{"formula": "CoMg2B2", "sg": "Pbam", "xc": "DFT (r2SCAN)", "bulk modulus K [GPa]": 89}
{"formula": "Mn2FeGa7N10", "sg": "P-4m2", "xc": "DFT (r2SCAN)", "bulk modulus K [GPa]": 185}
{"formula": "GeS2", "sg": "P3121", "experiment": "GeS2 (amorphous): bulk modulus = 13.5 GPa", "xc": "DFT (r2SCAN)", "bulk modulus K [GPa]": 31}
{"formula": "GaMn6Ge", "sg": "P-6m2", "xc": "DFT (r2SCAN)", "bulk modulus K [GPa]": 69}
{"formula": "Hg3CaAs6O18Br2", "sg": "P-1", "xc": "r²SCAN+rVV10", "bulk modulus K [GPa]": 97}
{"formula": "Ta3WBe5B3", "sg": "P-6m2", "xc": "DFT (r2SCAN)", "bulk modulus K [GPa]": 243}
{"formula": "rutile TiO2", "experiment": "bulk modulus = 216 GPa (rutile, 298 K)", "xc": "r²SCAN+U", "bulk modulus K [GPa]": 235}
{"formula": "AgCsI2", "sg": "C2/c", "xc": "DFT (r2SCAN)", "bulk modulus K [GPa]": 11}